DFT results

Calculations on In$_3$AsSb$_2$ (I$\bar{4}$m2, tetragonal) with PET-OMat-S (machine-learned potential) yield an energy of formation of -0.14 eV per atom.

With DFT-LDA, we obtain for Al$_3$ScO$_6$ (Cm, monoclinic) an energy of formation of -3.40 eV per atom.

With DFT (PBEsol), we obtain for AgCu (P3m1) an energy of formation of 0.10 eV per atom.

With DFT (PBE), we obtain for Sn$_2$Ti$_3$Sb$_2$ (C2/m, monoclinic) an energy of formation of -0.18 eV per atom.

With r2SCAN+SOC, we obtain for Bi2SSeTe (R3m) (remark: doubtful: it includes the strain energy of another functional's geometry) an energy of formation of -0.31 eV per atom.

With PBE+D3(BJ), we obtain for ordered Sn$_{0.5}$Si$_{0.25}$Ge$_{0.25}$O$_2$ (P1, triclinic) (remark: doubtful: it includes the strain energy of another functional's geometry) an energy of formation of -1.78 eV per atom.

With r2SCAN meta-GGA, we obtain for ordered PbSe$_{0.75}$Te$_{0.25}$ (C2/m, monoclinic) (remark: doubtful: it includes the strain energy of another functional's geometry) an energy of formation of -0.64 eV per atom.

Calculations on InGaAlSb2As (C2) with DFT (PBEsol) yield an energy of formation of -0.15 eV per atom.

With PBEsol+D3(BJ), we obtain for In$_2$SiGeO$_7$ (Cm, monoclinic) an energy of formation of -2.06 eV per atom.

Calculations on Zr2N (P42/mnm) with PET-MAD-S 1.6 (machine-learned potential) yield an energy of formation of -1.42 eV per atom.

With SevenNet-0 (machine-learned potential), we obtain for CoPtAl2 (P4/mmm) an energy of formation of -0.81 eV per atom.

With DFT (PBE), we obtain for Zr$_2$TiSiO$_8$ (C2/m, monoclinic) an energy of formation of -3.01 eV per atom.